Calculated properties

crystal & symmetry & system & method & remark & result \\
\hline
monoclinic HfZr2SiO8 & Cm & - & PBEsol & doubtful & hole effective mass (harmonic mean over directions) 5.621 m_0 \\
PbY2ZrO6 & R32 & - & PBE & - & hole effective mass (harmonic mean over directions) 2.722 m_0 \\
BaSrTi2O6 & Amm2 & at 6 GPa & r2SCAN & doubtful & hole effective mass (harmonic mean over directions) 1.150 m_0 \\
orthorhombic GaVO4 & Cmmm & - & LAK & - & hole effective mass (harmonic mean over directions) 1.861 m_0 \\
GaAlP2 & Pmc21 & +2.4% uniaxial strain along [001] & r2SCAN & - & hole effective mass (harmonic mean over directions) 0.356 m_0 \\
rhombohedral MgSn7O8 & R3m & - & PBE & doubtful: the gap is so narrow that the bands may be inverted & hole effective mass (harmonic mean over directions) 4.264 m_0 \\
InGa2N3 & Cmc21 & - & LDA & - & hole effective mass (harmonic mean over directions) 0.307 m_0 \\
tetragonal Al2SbAs & P-4m2 & - & PBE+D3(BJ) & - & hole effective mass (harmonic mean over directions) 0.197 m_0; Hill-averaged shear modulus GH 35.11 GPa; modulus of elasticity (Hill average) 88.58 GPa; c11 115.9 GPa; c12 24.18 GPa \\
HfGeSi2N4O2 & P1 & - & LAK & - & hole effective mass (harmonic mean over directions) 2.660 m_0 \\
InGaAl8As10 & Cm & +2% biaxial strain in the (100) plane, other dimensions held & PBE & - & hole effective mass (harmonic mean over directions) 0.161 m_0; energy relative to the unstrained structure 9.086 meV per atom; mean in-plane stress σ∥ (positive = tensile) 2.909 GPa \\
rhombohedral MgInAlO4 & R3m & ε = +2% along [1-100], all other strain components zero & PBE+D3(BJ) & doubtful & hole effective mass (harmonic mean over directions) 2.788 m_0 \\
monoclinic Sb4Ga3BN8 & Pm & - & PBE & - & hole effective mass (harmonic mean over directions) 0.761 m_0 \\
β-Si3N4 & P63/m & +2.4% uniaxial strain along [1-100] & PBE & - & hole effective mass (harmonic mean over directions) 1.084 m_0; energy relative to the unstrained structure 5.978 meV per atom; uniaxial tensile stress (negative in compression) 7.668 GPa \\
Si5GeN8 & Pm & -0.75% biaxial strain in the (001) plane & PBE & - & hole effective mass (harmonic mean over directions) 1.118 m_0; energy relative to the unstrained structure 1.781 meV per atom; mean in-plane stress σ∥ (positive = tensile) -3.330 GPa \\
trigonal Mg3Cd5O8 & P3m1 & - & mBJ & - & hole effective mass (harmonic mean over directions) 1.467 m_0 \\
hexagonal W3MoSe8 & P-6m2 & - & rev-vdW-DF2 & - & hole effective mass (harmonic mean over directions) 0.953 m_0 \\